First-principles data

We ran HSE06 on AmNaCs₂I₆ [Fm3̄m, cubic] and found that its theoretical smallest direct gap is 1.81 eV.
When SrLi₂Br₄ [C2/m, monoclinic] is calculated with HSE06, the theoretical smallest direct gap is 5.79 eV and the theoretical band gap with SOC is 5.69 eV.
We ran HSE06 on Hf₃Ba₄O₁₀ [I4/mmm, tetragonal] and found that its theoretical smallest direct gap is 5.30 eV, its theoretical band gap with SOC is 5.16 eV and its theoretical direct gap E_g,dir with spin-orbit coupling included is 5.21 eV.
We ran r²SCAN on HfSrSi₂O₇ [C2, monoclinic] and found that its theoretical smallest direct gap is 5.74 eV and its theoretical band gap with SOC is 5.74 eV.